Calculated properties

MgCdZn2S4 in #156, ε_[0001] = -3%, uniaxial by PBE0@PBE => theoretical Eg (direct) 3.405 eV
Ca2CoO2Cl2 in #139 by MACE-MPA-0 (machine-learned potential) => compression modulus 55 GPa
Ta2WC3 in #12 by GGA-PBEsol => cell parameter a 13.57 Å, lattice parameter b 3.120 Å, lattice constant c 6.222 Å, crystal density 15.05 g/cm³, avg. NN distance rNN 2.195 Å, β (conventional cell) 103.1 deg
Mg4CBr4 in I4/mmm by PET-OMat-S (machine-learned potential) => elastic stiffness constant C11 49.75 GPa, elastic stiffness constant C12 79.61 GPa, elastic stiffness constant C13 32.62 GPa, elastic stiffness constant C33 83.43 GPa, elastic stiffness constant C44 17.17 GPa
rock-salt chromium(III) nitride in #225 by GGA-PBEsol (remark: not the ground state) => Debye temperature from elastic wave velocities 644.1 K
anhydrite (anhydrous calcium sulfate) in #63, ε_[100] = -0.8%, uniaxial by r²SCAN => longest S bond length in the first coordination shell 1.475 Å, mean transverse strain ε_trans 0.097 %
ScGaAlN3 in #156 by r²SCAN => theoretical band gap 2.98 eV
Be5Pt in #216 by CHGNet 0.3.0 (machine-learned potential) => longitudinal acoustic velocity (polycrystalline average) 5.409 km s⁻¹, transverse sound velocity vt of the polycrystalline aggregate 2.505 km s⁻¹, Debye temperature from elastic wave velocities 405.0 K
RuCo in #156, uniaxially strained by +1.6% along [0001], zero transverse strain by GGA-PBEsol => electronic density of states near the Fermi level (within about 0.2 eV) 1.052 states/eV per atom, DOS spin polarization near EF -11.44 %, largest on-site spin moment 1.455 μ_B, σ (uniaxial, tension positive) 7.676 GPa
VCo2Pb in #225 by GGA-PBEsol => electronic density of states near the Fermi level (within about 0.2 eV) 1.111 states/eV per atom, mean magnitude of the group velocity on the Fermi surface 1.429 10⁵ m/s, DOS spin polarization near EF 63.64 %, largest on-site spin moment 0.984 μ_B
boron nitride in #42, ε_[010] = -2%, uniaxial by GFN1-xTB (tight binding) => theoretical band gap 3.75 eV [lab value: unstrained BN (phase not stated): band gap = 6.4 eV (300 K, indirect)]
orthorhombic barium lead oxide by LDA => effective mass of electrons 0.52 m₀
Zr2GeSiO8 in #82, ε_[001] = -1.2%, uniaxial by rigid-ion Morse (force field) => energy relative to the unstrained structure 1.645 meV per atom, σ (uniaxial, tension positive) -4.369 GPa
CuAu2TeS3I in #8 by WC (remark: doubtful: it includes the strain energy of another functional's geometry) => formation enthalpy 0.04 eV per atom
Ni3Co3Sn2 in #25 by GGA-PBEsol => crystal density 9.867 g/cm³, avg. NN distance rNN 2.511 Å, cell parameter a 4.194 Å, lattice parameter b 5.250 Å, lattice constant c 4.512 Å, average distance from the Co site to its 12 nearest neighbors 2.596 Å
Au2In in #194 by GGA-PBEsol => electronic density of states near the Fermi level (within about 0.2 eV) 0.245 states/eV per atom
LiTiC2O6 in R32 by GGA-PBE => mean atomic volume 10.2 Å³ per atom
Sc2GaAlO6 in #146 by GGA-PBE => formation enthalpy -2.92 eV per atom
orthorhombic dicalcium silicide, applied [100]–[010] shear of +5.4% by GW (G0W0@PBE) => theoretical Eg (direct) 0.606 eV [lab value: unstrained Ca2Si (Pnma): band gap = 0.9 eV (298 K)]
Al2PAs in #156 by LDA (remark: without LO-TO splitting) => ω_max(Γ) 464 cm^-1
Ga2PAs in #156 by PET-MAD-S 1.6 (machine-learned potential) => mean atomic volume 21.5 Å³ per atom
WCo2 in P-3m1 by MS2 => theoretical band gap 0.00 eV
SrGaSnH in #156 by GGA-PBEsol => softest optical mode frequency at q = 0 (negative if unstable) 105.9 cm^-1
Pb2HfSnO6 in #123 by HSE06@PBE => theoretical band gap 3.62 eV